DFT results

SevenNet-l3i5+D3(BJ) (machine-learned potential) gives Zr₂S₃OI₄ (P1, No. 1) a Voigt–Reuss–Hill shear modulus of 7.89 GPa, an E_Hill of 20.63 GPa, a largest normal-mode wavenumber at the simulation cell's Brillouin-zone center of 584.4 1/cm, an enthalpy of mixing ΔH_mix from the P1̄ end members ZrS₂I₂ and ZrO₂I₂ of -42.28 meV atom⁻¹ and a Poisson's ratio (Voigt–Reuss–Hill average) of 0.307.
MACE-MPA-0 (machine-learned potential) predicts that ScAgSe2 (P-3m1) has a Voigt–Reuss–Hill shear modulus of 17.58 GPa, an E_Hill of 48.14 GPa, a C11 of 95.42 GPa, a C12 of 48.27 GPa, a C13 of 42.08 GPa and a C33 of 95.37 GPa.
MEAM (force field) gives Co₈Mn (I4/mmm, No. 139) a Voigt–Reuss–Hill shear modulus of 80.67 GPa, an E_Hill of 212.3 GPa, a C11 of 312.0 GPa, a C12 of 112.8 GPa, a C13 of 152.4 GPa and a C33 of 272.7 GPa.
MACE-MPA-0 (machine-learned potential) predicts that SrCuCo2F8 (Cmmm) has a Voigt–Reuss–Hill shear modulus of 24.49 GPa, an E_Hill of 64.71 GPa, a Poisson's ratio (Voigt–Reuss–Hill average) of 0.321, a longitudinal acoustic velocity (polycrystalline average) of 4.791 km/s, a transverse elastic wave velocity in the polycrystal of 2.460 km/s and a Debye temperature (elastic) of 337.2 K.
PET-OMat-S (machine-learned potential) gives Al₂GaCa₂ (C2/m, No. 12) a Voigt–Reuss–Hill shear modulus of 27.18 GPa, an E_Hill of 67.39 GPa, a Poisson's ratio (Voigt–Reuss–Hill average) of 0.240, a longitudinal acoustic velocity (polycrystalline average) of 5.353 km/s, a transverse elastic wave velocity in the polycrystal of 3.131 km/s and a Debye temperature (elastic) of 356.3 K.
MACE-MPA-0 (machine-learned potential) predicts that Ga₃MgCa (I4̄m2, No. 119) has a Voigt–Reuss–Hill shear modulus of 25.14 GPa, an E_Hill of 62.89 GPa, a C11 of 69.08 GPa, a C12 of 26.52 GPa, a C13 of 26.60 GPa and a C33 of 81.66 GPa.
PET-OMat-S (machine-learned potential) predicts that La₈Ge₃Se₅ (R3̄m, No. 166) has a Voigt–Reuss–Hill shear modulus of 32.89 GPa, an E_Hill of 83.47 GPa, a C11 of 102.8 GPa, a C12 of 33.11 GPa, a C13 of 45.92 GPa and a C33 of 86.06 GPa.
PET-MAD-S 1.6 (machine-learned potential) gives Zr4NbN4 (I4/m) a Voigt–Reuss–Hill shear modulus of 119.9 GPa, an E_Hill of 301.6 GPa, a C11 of 386.9 GPa, a C12 of 148.8 GPa, a C13 of 85.18 GPa and a C33 of 457.3 GPa.
PET-MAD-S 1.6 (machine-learned potential) predicts that Ga₃In₂AsSb₄ (R3m, No. 160) has a Voigt–Reuss–Hill shear modulus of 26.37 GPa, an E_Hill of 66.79 GPa, a Poisson's ratio (Voigt–Reuss–Hill average) of 0.266, a HV (empirical estimate) of 3.983 GPa, a longitudinal acoustic velocity (polycrystalline average) of 3.866 km/s and a transverse elastic wave velocity in the polycrystal of 2.182 km/s.
PET-OMat-S (machine-learned potential) gives Sc3Ni3LiZn2Al3 (Imm2) a Voigt–Reuss–Hill shear modulus of 46.03 GPa, an E_Hill of 119.8 GPa, a largest normal-mode wavenumber at the simulation cell's Brillouin-zone center of 434.7 1/cm, an enthalpy of mixing ΔH_mix from the F4̄3m end members ScNiZnAl and ScNiLiAl of -8.999 meV atom⁻¹, a Poisson's ratio (Voigt–Reuss–Hill average) of 0.301 and a longitudinal acoustic velocity (polycrystalline average) of 5.726 km/s.
PET-OMat-S (machine-learned potential) gives Ac₂Li₆AsP₃ (Cm, No. 8) a Voigt–Reuss–Hill shear modulus of 37.68 GPa, an E_Hill of 91.15 GPa, a largest normal-mode wavenumber at the simulation cell's Brillouin-zone center of 411.8 1/cm, an enthalpy of mixing ΔH_mix from the P3̄m1 end members Li₃AcP₂ and Li₃AcAs₂ of 2.453 meV atom⁻¹, a Poisson's ratio (Voigt–Reuss–Hill average) of 0.210 and a longitudinal acoustic velocity (polycrystalline average) of 4.656 km/s.
PET-MAD-S 1.6+D3(BJ) (machine-learned potential) gives SrAg2TeS (Cmcm) a Voigt–Reuss–Hill shear modulus of 14.85 GPa, an E_Hill of 40.34 GPa, a largest normal-mode wavenumber at the simulation cell's Brillouin-zone center of 221.7 1/cm, a Poisson's ratio (Voigt–Reuss–Hill average) of 0.358, a longitudinal acoustic velocity (polycrystalline average) of 3.315 km/s and a transverse elastic wave velocity in the polycrystal of 1.558 km/s.
MACE-MPA-0 (machine-learned potential) predicts that VMoTiO₆ (P4₂nm, No. 102) (remark: doubtful: it relaxed to a cell whose proportions differ from the given one's by over 8%) has a Voigt–Reuss–Hill shear modulus of 81.64 GPa, an E_Hill of 217.5 GPa, a C11 of 272.1 GPa, a C12 of 183.8 GPa, a C13 of 172.3 GPa and a C33 of 353.0 GPa.
PET-MAD-S 1.6 (machine-learned potential) predicts that KNaAsH (P3m1) has a Voigt–Reuss–Hill shear modulus of 10.55 GPa, an E_Hill of 26.69 GPa, a C11 of 50.99 GPa, a C12 of 15.63 GPa, a C13 of 2.71 GPa and a C33 of 33.42 GPa.
MACE-MPA-0 (machine-learned potential) predicts that Sc₈Si₄CN (Cmmm, No. 65) has a Voigt–Reuss–Hill shear modulus of 58.41 GPa, an E_Hill of 147.0 GPa, a largest normal-mode wavenumber at the simulation cell's Brillouin-zone center of 606.6 1/cm, an enthalpy of mixing ΔH_mix from the I4/mmm end members Sc₄Si₂N and Sc₄Si₂C of -7.615 meV atom⁻¹, a Poisson's ratio (Voigt–Reuss–Hill average) of 0.259 and a longitudinal acoustic velocity (polycrystalline average) of 7.415 km/s.
SevenNet-l3i5 (machine-learned potential) predicts that V₂CS (R3̄m, No. 166) has a Voigt–Reuss–Hill shear modulus of 75.96 GPa, an E_Hill of 203.1 GPa, a C11 of 254.1 GPa, a C12 of 120.9 GPa, a C13 of 205.1 GPa and a C33 of 479.7 GPa.
MACE-MPA-0 (machine-learned potential) gives Nb3WCN3 (P3m1) a Voigt–Reuss–Hill shear modulus of 137.3 GPa, an E_Hill of 365.1 GPa, a C11 of 565.5 GPa, a C12 of 253.1 GPa, a C13 of 225.3 GPa and a C33 of 679.4 GPa.
PET-OMat-S (machine-learned potential) gives TaNbC (Pmc21) a Voigt–Reuss–Hill shear modulus of 108.9 GPa, an E_Hill of 283.5 GPa, a largest normal-mode wavenumber at the simulation cell's Brillouin-zone center of 643.9 1/cm, an enthalpy of mixing ΔH_mix from the Pnma end members Nb₂C and Ta₂C of -2.485 meV atom⁻¹, a Poisson's ratio (Voigt–Reuss–Hill average) of 0.301 and a longitudinal acoustic velocity (polycrystalline average) of 5.842 km/s.
SevenNet-0 (machine-learned potential) gives Zn₃Ni₄Fe (P4/mmm, No. 123) a Voigt–Reuss–Hill shear modulus of 36.21 GPa, an E_Hill of 99.82 GPa, a C11 of 174.8 GPa, a C12 of 90.78 GPa, a C13 of 141.0 GPa and a C33 of 186.6 GPa.
PET-OMat-S (machine-learned potential) predicts that Ni₂ZrLaGe₂ (P3̄m1, No. 164) has a Voigt–Reuss–Hill shear modulus of 51.89 GPa, an E_Hill of 133.2 GPa, a C11 of 193.1 GPa, a C12 of 69.72 GPa, a C13 of 66.02 GPa and a C33 of 143.5 GPa.
PET-MAD-S 1.6 (machine-learned potential) gives Al₂Rb₂Se₃S (P1, No. 1) a Voigt–Reuss–Hill shear modulus of 8.78 GPa, an E_Hill of 22.38 GPa, a Poisson's ratio (Voigt–Reuss–Hill average) of 0.274, a longitudinal acoustic velocity (polycrystalline average) of 2.928 km/s, a transverse elastic wave velocity in the polycrystal of 1.633 km/s and a Debye temperature (elastic) of 172.1 K.
PET-MAD-S 1.6 (machine-learned potential) predicts that BiSr₄Li₄Sb₃ (I4mm, No. 107) has a Voigt–Reuss–Hill shear modulus of 27.16 GPa, an E_Hill of 64.11 GPa, a largest normal-mode wavenumber at the simulation cell's Brillouin-zone center of 350.8 1/cm, an enthalpy of mixing ΔH_mix from the P4/nmm end members LiSrBi and LiSrSb of 0.827 meV atom⁻¹, a Poisson's ratio (Voigt–Reuss–Hill average) of 0.180 and a longitudinal acoustic velocity (polycrystalline average) of 3.852 km/s.
PET-OMat-S (machine-learned potential) gives Nb₄Mo₃TaHf₄ (I4mm, No. 107) a Voigt–Reuss–Hill shear modulus of 14.37 GPa, an E_Hill of 41.62 GPa, a largest normal-mode wavenumber at the simulation cell's Brillouin-zone center of 217.9 1/cm, an enthalpy of mixing ΔH_mix from the P4/nmm end members HfTaNb and HfMoNb of 11.97 meV atom⁻¹ and a Poisson's ratio (Voigt–Reuss–Hill average) of 0.448.
PET-OMAD-S (machine-learned potential) predicts that BiAuCaSe₃ (P2₁/m, No. 11) has a Voigt–Reuss–Hill shear modulus of 18.96 GPa, an E_Hill of 49.95 GPa, a Poisson's ratio (Voigt–Reuss–Hill average) of 0.317, a longitudinal acoustic velocity (polycrystalline average) of 3.035 km/s, a transverse elastic wave velocity in the polycrystal of 1.571 km/s and a Debye temperature (elastic) of 180.0 K.
PET-OMAD-S (machine-learned potential) predicts that Zn₃Pd₈P₂ (Cmmm, No. 65) (remark: doubtful: it relaxed to a cell whose proportions differ from the given one's by over 8%) has a Voigt–Reuss–Hill shear modulus of 43.91 GPa, an E_Hill of 120.4 GPa, a Poisson's ratio (Voigt–Reuss–Hill average) of 0.371, a longitudinal acoustic velocity (polycrystalline average) of 4.726 km/s, a transverse elastic wave velocity in the polycrystal of 2.142 km/s and a Debye temperature (elastic) of 292.8 K.
PET-MAD-S 1.6 (machine-learned potential) gives VNb₂C₂ (C2/m, No. 12) a Voigt–Reuss–Hill shear modulus of 122.4 GPa, an E_Hill of 310.9 GPa, a Poisson's ratio (Voigt–Reuss–Hill average) of 0.270, a longitudinal acoustic velocity (polycrystalline average) of 7.397 km/s, a transverse elastic wave velocity in the polycrystal of 4.154 km/s and a Debye temperature (elastic) of 597.7 K.
MACE-MPA-0+D3(BJ) (machine-learned potential) gives Pt₃HfS₈ (C2/m, No. 12) a Voigt–Reuss–Hill shear modulus of 18.99 GPa, an E_Hill of 50.87 GPa and a Poisson's ratio (Voigt–Reuss–Hill average) of 0.339.
PBEsol predicts that Lu₃Y₂LaN₆ (C2/m, No. 12) has a Voigt–Reuss–Hill shear modulus of 119.9 GPa, an E_Hill of 290.1 GPa, a largest normal-mode wavenumber at the simulation cell's Brillouin-zone center of 567.5 1/cm, a Poisson's ratio (Voigt–Reuss–Hill average) of 0.210, a longitudinal acoustic velocity (polycrystalline average) of 6.040 km/s and a transverse elastic wave velocity in the polycrystal of 3.660 km/s.
PET-MAD-S 1.6 (machine-learned potential) predicts that SrLiSb (P4/nmm, No. 129) has a Voigt–Reuss–Hill shear modulus of 27.38 GPa, an E_Hill of 65.27 GPa, a C11 of 74.86 GPa, a C12 of 15.57 GPa, a C13 of 23.50 GPa and a C33 of 47.25 GPa.
PET-MAD-S 1.6+D3(BJ) (machine-learned potential) predicts that ordered AlAs₀.₄Sb₀.₆ (Cm, No. 8) has a Voigt–Reuss–Hill shear modulus of 32.39 GPa, an E_Hill of 81.92 GPa, a largest normal-mode wavenumber at the simulation cell's Brillouin-zone center of 357.2 1/cm, a Poisson's ratio (Voigt–Reuss–Hill average) of 0.265, a HV (empirical estimate) of 4.891 GPa and a longitudinal acoustic velocity (polycrystalline average) of 4.966 km/s.
MACE-MPA-0 (machine-learned potential) gives Pb3Sn3Te2Se4 (Cm) a Voigt–Reuss–Hill shear modulus of 13.71 GPa, an E_Hill of 35.82 GPa, a largest normal-mode wavenumber at the simulation cell's Brillouin-zone center of 158.8 1/cm, an enthalpy of mixing ΔH_mix from the P3̄m1 end members PbSnTe₂ and PbSnSe₂ of 11.48 meV atom⁻¹, a Poisson's ratio (Voigt–Reuss–Hill average) of 0.306 and a longitudinal acoustic velocity (polycrystalline average) of 2.668 km/s.
MACE-MPA-0+D3(BJ) (machine-learned potential) predicts that Rb₈SeSTe₂ (P2/m, No. 10) has a Voigt–Reuss–Hill shear modulus of 6.10 GPa, an E_Hill of 16.08 GPa, a largest normal-mode wavenumber at the simulation cell's Brillouin-zone center of 142.8 1/cm, an enthalpy of mixing ΔH_mix from the R3̄m end members Rb₄SeTe and Rb₄STe of 1.427 meV atom⁻¹, a Poisson's ratio (Voigt–Reuss–Hill average) of 0.318 and a longitudinal acoustic velocity (polycrystalline average) of 2.665 km/s.